First-principles data

r2SCAN+D3(BJ)-ATM predicts that Cd8S6TeSe in Pm has a volume of 27 Å^3/atom.

PBEsol predicts that VHf2SSe5 in P3m1 (remark: doubtful: it includes the strain energy of another functional's geometry) has a formation energy per atom of -1.2 eV/atom.